Simulation summary

Formula	Symmetry	Theory	Result
Cu4GaGe	Imma	r2SCAN meta-GGA	spectral width of the indefinite-permittivity range 0.00 eV; mean imaginary dielectric constant ε₂ due to interband transitions at wavelengths of 800 to 2500 nm 57
Hf2MoGa	P4/mmm	r2SCAN meta-GGA	plasma frequency 4.57 eV; vF,rms 5.71 ×10⁵ m/s; bulk resistivity × electron mean free path 13.8 ×10⁻¹⁶ Ω m²; minimum plasma energy ħω_p 4.18 eV; ωp,max 5.27 eV; best-axis ρλ 10.7 ×10⁻¹⁶ Ω m²
UOS (uranium(IV) oxysulfide)	P4/nmm	r2SCAN meta-GGA	solar absorptance αs (opaque) 72 %; T_vis of a 10 nm film 60 %; mean imaginary dielectric constant ε₂ due to interband transitions at wavelengths of 800 to 2500 nm 3.9
LaIn4	Imma	r2SCAN meta-GGA	incompressibility 54 GPa
Rb3Sc(OH)6	R-3c	r2SCAN meta-GGA	principal EFG component Vzz at the Rb site 6.41 ×10²¹ V/m²; ηQ(Rb) 0.62; absolute value of the nuclear quadrupole coupling constant of rubidium 20.7 MHz; highest nuclear quadrupole resonance frequency of rubidium 11.0 MHz; principal EFG component Vzz at the Sc site -0.78 ×10²¹ V/m²; ηQ(Sc) 0.00
CoMn2Br6	C2/m	r²SCAN+U+rVV10	number of electrons in occupied 3d states per Co atom 7.3; band center ε_3d − E_VBM of occupied Co states -3.77 eV; number of electrons in occupied 3d states per Mn atom 5.2; band center ε_3d − E_VBM of occupied Mn states -3.25 eV; number of electrons in occupied 4p states per Br atom 5.6; band center ε_4p − E_VBM of occupied Br states -2.14 eV
ZrPd5Zn	P4/mmm	r2SCAN meta-GGA	interband contribution to ε2 at 3 eV 16; interband contribution to ε2 at 5 eV 7.7
Mn3Co	P4/mmm	r2SCAN meta-GGA	manganese 3d density of states at the Fermi energy per eV per manganese atom 0.30; cobalt 3d density of states at the Fermi energy per eV per cobalt atom 0.092
NaLiHSiB3O8	P21/c	r2SCAN meta-GGA	E_form -2.5 eV/atom
C28H22Cl4O4	P-1	r²SCAN+rVV10	nearest-neighbour H–O distance 1.00 Å; nearest-neighbour C–H distance 1.08 Å; nearest-neighbour C–O distance 1.25 Å; smallest carbon–carbon separation d_min 1.36 Å; nearest-neighbour C–Cl distance 1.73 Å
LaPd2Ag	R-3m	r2SCAN meta-GGA	absolute value of the nuclear quadrupole coupling constant of palladium 183 MHz; highest nuclear quadrupole resonance frequency of palladium 54.8 MHz; principal EFG component Vzz at the Ag site 10.9 ×10²¹ V/m²; ηQ(Ag) 0.00
AgNiRuF6	P-31c	r²SCAN+U	in-plane (ab) electron effective mass 22 mₑ